| compound | space group | system | functional | remark | result |
|---|---|---|---|---|---|
| ZrWMoN2 | Cc, no. 9 | - | PBEsol | - | density of states within about 0.4 eV of the Fermi level 0.452 states/eV per atom |
| Ag3SnSe3 | R-3, no. 148 | - | SOGGA | - | density of states within about 0.4 eV of the Fermi level 0.328 states/eV per atom |
| Mn3FeAl4 | P4/mmm | neutral Mn vacancy (next to 8 Al and 6 Mn), 32-atom cell | PBEsol | - | density of states within about 0.4 eV of the Fermi level 0.858 states/eV per atom; spin polarisation near the Fermi level -41.47 %; net spin moment of the cell 23.38 μB; largest spin moment on one atom 2.224 μB |
| TaPt2SSe5 | P3m1, no. 156 | Ta_i^×, 36-atom cell | r²SCAN+D3(BJ) | - | density of states within about 0.4 eV of the Fermi level 0.356 states/eV per atom |
| Pt3Au2 | P-3m1, no. 164 | - | OFR2 | - | density of states within about 0.4 eV of the Fermi level 0.953 states/eV per atom |
| SrLaTi2O6 | I-42m, no. 121 | - | v2-sregTM | - | density of states within about 0.4 eV of the Fermi level 0.293 states/eV per atom |
| Mn2Co3Ni3 | P4mm, no. 99 | Cu_Co (next to 4 Co, 4 Mn and 4 Ni), 16.7% Cu | r2SCAN | - | density of states within about 0.4 eV of the Fermi level 0.693 states/eV per atom; spin polarisation near the Fermi level -48.98 %; net spin moment of the cell 27.57 μB; largest spin moment on one atom 3.628 μB |
| W2MoReS8 | Imm2, no. 44 | Ta_W, 1 in 4 | r2SCAN | doubtful: the average over energy may be far from the value at the Fermi level itself, and can even change the other way | density of states within about 0.4 eV of the Fermi level 0.287 states/eV per atom |
| Mn2ZnAl | P4/mmm, no. 123 | - | PBEsol | - | density of states within about 0.4 eV of the Fermi level 0.626 states/eV per atom; spin polarisation near the Fermi level -28.42 %; shear modulus (Hill average) 78.75 GPa; Young's modulus (Hill average) 197.5 GPa; elastic constant C11 209.0 GPa; elastic constant C12 89.03 GPa |
| ZrNi6Ge6 | P-31m, no. 162 | Al_Ge (site 2 of 3), 1 in 18 | HSEsol | - | density of states within about 0.4 eV of the Fermi level 0.432 states/eV per atom |
| Ti5IrGa2 | I4/mmm, no. 139 | - | PBEsol | - | density of states within about 0.4 eV of the Fermi level 0.829 states/eV per atom |
| PdTe2 | P-3m1 | Be substituting for Pd, 1 in 9 | mBEEF | - | density of states within about 0.4 eV of the Fermi level 0.448 states/eV per atom |
| Si3CGe2 | Cm | - | PBEsol | - | density of states within about 0.4 eV of the Fermi level 0.068 states/eV per atom |
| YScGa | Pnma, no. 62 | - | r²SCAN-L | - | density of states within about 0.4 eV of the Fermi level 0.974 states/eV per atom |
| TaPt4 | I4/m | - | PBEsol | - | density of states within about 0.4 eV of the Fermi level 0.972 states/eV per atom; shear modulus (Hill average) 106.1 GPa; Young's modulus (Hill average) 283.4 GPa; elastic constant C11 410.8 GPa; elastic constant C12 210.6 GPa; elastic constant C13 237.4 GPa |
| IrCu2 | P-3m1 | Co substituting for Cu, 1 in 18 | r2SCAN | - | density of states within about 0.4 eV of the Fermi level 0.668 states/eV per atom; spin polarisation near the Fermi level -5.73 %; net spin moment of the cell 2.365 μB; largest spin moment on one atom 1.977 μB |
| Fe4IrCoGe2 | P-4m2, no. 115 | Si_Ge, 1 in 8 | r2SCAN | - | density of states within about 0.4 eV of the Fermi level 0.547 states/eV per atom; spin polarisation near the Fermi level -26.00 %; net spin moment of the cell 45.28 μB; largest spin moment on one atom 2.970 μB |
| MgRhSb | F-43m, no. 216 | Ca_Mg, 1 in 8 | AM05 | - | density of states within about 0.4 eV of the Fermi level 0.606 states/eV per atom |
| Sc2ZrGa9 | P4/mmm, no. 123 | B_i^×, 48-atom cell | HSE06 | - | density of states within about 0.4 eV of the Fermi level 0.309 states/eV per atom |
| Mg2Pd5P2 | P4/mmm, no. 123 | Li_Pd (14-fold site), 1 in 20 | HISS | - | density of states within about 0.4 eV of the Fermi level 0.219 states/eV per atom |
| YCrPt6 | P4/mmm, no. 123 | Au_Pt (next to 8 Pt and 4 Y), 1 in 24 | r2SCAN | - | density of states within about 0.4 eV of the Fermi level 0.869 states/eV per atom; spin polarisation near the Fermi level 35.13 %; net spin moment of the cell 11.46 μB; largest spin moment on one atom 3.272 μB |
| Sc3Pt2Au | P4/mmm, no. 123 | Pd_Pt, 1 in 8 | PBEsol | - | density of states within about 0.4 eV of the Fermi level 0.677 states/eV per atom |
| Sc4AgZnGa2 | R-3m, no. 166 | V_Sc^× (8-fold site), 32-atom cell | r2SCAN | - | density of states within about 0.4 eV of the Fermi level 0.649 states/eV per atom |
| WRu2Zn | Fm-3m | neutral Zn-on-W antisite, 32-atom cell | r²SCAN+D3(BJ) | - | density of states within about 0.4 eV of the Fermi level 0.350 states/eV per atom |